C12H5CrF10O2P [P-1] was studied in r²SCAN+rVV10, where its E_f equals -0.8 eV per atom.
In5CoHf [P4/mmm] was studied in DFT (r2SCAN), where its E_f equals -0.1 eV per atom.
CaNiH3 [Pm-3m] was studied in DFT (r2SCAN), where its E_f equals -0.5 eV per atom.
Within DFT (r2SCAN), ZrGa2Ba3O8 [P-3m1] is found to have an E_f of -2.9 eV per atom.
ZnLiK2F6 [Fm-3m] was studied in DFT (r2SCAN), where its E_f equals -2.7 eV per atom.
Within DFT (r2SCAN), ordered MgIn0.5Al0.5 [I4/mmm] is found to have an E_f of 0.0 eV per atom.
Within DFT (r2SCAN), W2Ru3Os3 [Pm] is found to have an E_f of -0.1 eV per atom.
Within DFT (r2SCAN), Ga2CuNiCa [I-4m2] is found to have an E_f of -0.4 eV per atom.
Within DFT (r2SCAN), PtDyGe [Pnma] is found to have an E_f of -1.2 eV per atom.
AlNiCoTi [F-43m] was studied in DFT (r2SCAN), where its E_f equals -0.6 eV per atom.
Within DFT (r2SCAN), Ba2BiV2O11P [P21/c] is found to have an E_f of -2.7 eV per atom.
GaCo3Zr2 [P63/mmc] was studied in DFT (r2SCAN), where its E_f equals -0.4 eV per atom.
Ta3NpO10 [Fddd] was studied in DFT (r2SCAN), where its E_f equals -3.2 eV per atom.
YCo6As4 [P-6m2] was studied in DFT (r2SCAN), where its E_f equals -0.4 eV per atom.
Rb3GdP2O8 [P-3m1] was studied in DFT (r2SCAN), where its E_f equals -2.8 eV per atom.
CuSc3O [Cmcm] was studied in DFT (r2SCAN), where its E_f equals -1.4 eV per atom.
Within DFT (r2SCAN), Zr3CuAl3Si2 [P-62m] is found to have an E_f of -0.7 eV per atom.
Within r²SCAN+rVV10, Rb2CeSnS4 [P2/m] is found to have an E_f of -1.5 eV per atom.
Within r²SCAN+rVV10, V2GaTe4 [C2/m] is found to have an E_f of -0.4 eV per atom.
Within DFT (r2SCAN), Al3Ga2Y2 [C2/m] is found to have an E_f of -0.5 eV per atom.
Within r²SCAN+rVV10, BiLa7S5 [Cmcm] is found to have an E_f of -2.1 eV per atom.
SnBaSiSe4 [P21/m] was studied in r²SCAN+rVV10, where its E_f equals -1.1 eV per atom.
Within DFT (r2SCAN), Y3CoNi [C2/m] is found to have an E_f of -0.2 eV per atom.
UCr2Li3Te6 [C2/m] was studied in r²SCAN+rVV10, where its E_f equals -0.8 eV per atom.
Within r²SCAN+rVV10, Y5Te8 [C2/m] is found to have an E_f of -1.5 eV per atom.
Within DFT (r2SCAN), BaAgAl6 [P4/mmm] is found to have an E_f of -0.2 eV per atom.
SnCaBa2Se4 [P2/m] was studied in r²SCAN+rVV10, where its E_f equals -1.8 eV per atom.
Cu2Rh3Sb [P-3m1] was studied in DFT (r2SCAN), where its E_f equals -0.2 eV per atom.
Within r²SCAN+rVV10, BiSn2In [Fm-3m] is found to have an E_f of 0.2 eV per atom.
Cu2Sc2Y [Cmcm] was studied in DFT (r2SCAN), where its E_f equals -0.2 eV per atom.
ZnMg11Y [C2/m] was studied in DFT (r2SCAN), where its E_f equals -0.1 eV per atom.
Na2Rb2P2Se6 [C2/m] was studied in r²SCAN+rVV10, where its E_f equals -0.9 eV per atom.